DFT results

At the HISS level, interstitial H near the interface of SiO2 on Si0.75Ge0.25(110) strained to Si (4.3 Å into the amorphous SiO2 from interface 1, bonded to 1 Si at charge +1, bonded to 1 Si at charge -1) (remark: one site in one model; its rebonding leaves an atom further out short of a bond; the same calculation in HSE06 missed its lab check) shows a thermodynamic charge-state transition energy (+1/-1) from the valence band top of Si0.75Ge0.25 of 0.60 eV.

At the r2SCAN level, W on Si's site near the interface of pseudomorphic Si0.75Ge0.25 on Si(001) (2.1 Å into the Si0.75Ge0.25 from interface 1, site bonded to 4 Si) (remark: one site in one model) shows a thermodynamic charge-state transition energy (0/-1) from the valence band top of Si0.75Ge0.25 of 0.52 eV.